At the one-shot HSE06 on r2SCAN+rVV10 orbitals and geometries level, a free-standing (0001) film of 6 cation layers cut from hexagonal (P-3m1) La2O3 (indexed on a 3.9 × 3.9 × 6.1 Å cell, 2×2 cell, bare, doped with 1 Al for La per 53 Å² cell, dopants in the middle layers) (remark: not checked against measurements) shows a solution energy (taking up corundum and giving off hexagonal La2O3) of 1.236 eV per Al.
According to PBEsol on r2SCAN+rVV10 geometries, a free-standing (111) slab of monoclinic (P21/c) HfO2 with 6 cation layers (bare, doped with 1 Al for Hf and 1 interstitial H per 49 Å² cell, dopants in the middle layers) (remark: not checked against measurements) has an energy of solution of aluminum from corundum and H2O, forming monoclinic HfO2 of 0.998 eV per Al and a vacuum-level step change abs(ΔE_vac(doped) − ΔE_vac(undoped)) of 0.18 eV.
At the PBEsol on r2SCAN+rVV10 geometries level, an unsupported (001) nanosheet comprising 6 cationic layers of antipolar Pbca-ZrO2 (indices based on a 10.1 × 5.3 × 5.1 Å cell, adsorbate-free, 1 Al on the Zr sublattice with 1 H interstitials per 53 Å² cell, dopants in the second cation plane from the surface) (remark: not checked against measurements; includes a lasting rearrangement of the host) shows an energy of solution of aluminum from corundum and H2O, forming monoclinic ZrO2 of -0.224 eV per Al and a change in vacuum-level discontinuity on dopant incorporation (surface near the dopants minus remote surface) of 1.11 eV.